We ran r²SCAN on a thin film exposing the (110) face of Sr1 Tl1 (about 8 Å thick, with Ba for the outermost Sr) and found that its work function φ is 2.79 eV. We ran PBEsol on the (110) surface of C1 Ta1 Zr1 (C2/m) (6.1 Å film) and found that its work function φ is 3.04 eV. We ran r²SCAN on Laᵢ⁰ in Au1 La2 Mg4 Ni1 (Amm2) (32-atom cell) and found that its largest displacement of a host atom is 1.397 angstrom. We ran PBEsol on Xeᵢ⁰ in Cr1 F6 Tl1 (R3̄) (32-atom cell, from the pure elements) and found that its energy of formation is 3.46 eV. When Bi1 In1 Ni2 (P6̄m2) is calculated with HSE06, the average DOS within approximately ±0.4 eV of the Fermi level is 0.397 states/eV per atom. When the (010) surface of Cs2PdBi2 (Cmcm) (15.1 Å film) is calculated with r²SCAN, the surface formation energy is 0.15 J/m². We ran HISS+SOC on a thin film exposing the (101) face of Ag4 Ca5 Zn1 (about 7 Å thick ({510} on the underlying cubic axes), with Au for the outermost Ag) and found that its work function φ is 3.27 eV. When the (101) surface of Ca1 Pd4 Sn2 (I4/mcm) (11.6 Å film) is calculated with r²SCAN, the computed bandgap energy is 0.00 eV. We ran r²SCAN on Cu2 Pd1 Pt1 (Fm3̄m) and found that its volume per atom is 13.3 Å3/atom. When C3 Ti2 W2 (C2/m) is calculated with PBEsol (remark: without LO-TO splitting), the highest phonon wavenumber at q = 0 (without LO–TO splitting) is 763 cm-1. We ran r²SCAN+D3(BJ)-ATM on the (112̄0) surface of K6 O2 Se1 (P3̄1m) (3.4 Å film) and found that its surface formation energy is 0.31 J/m². We ran r²SCAN on the (100) surface of Mo1 Nb6 Ru1 (I4/mmm) (11.3 Å film) and found that its surface formation energy is 2.56 J/m². When Cd_Te in hexagonal GaTe (1 in 16) is calculated with r²SCAN+D3(BJ), the ΔE_sub is 2.54 eV. We ran r²SCAN+rVV10 on LaYPt4Ni6 (Immm) and found that its average DOS within approximately ±0.4 eV of the Fermi level is 0.783 states/eV per atom, its near-EF spin polarization is -44.56 % and its maximum site-projected spin moment is 0.643 Bohr magnetons. We ran LDA on the (100) surface of Ag2 La1 Sn2 (I4/mmm) (4.5 Å film) (remark: doubtful) and found that its average DOS within approximately ±0.2 eV of the Fermi level is 0.371 states/eV per atom. When the (11-20) surface of MgScS2 (R-3m) (9.0 Å film) is calculated with HSE06, the computed bandgap energy is 0.00 eV.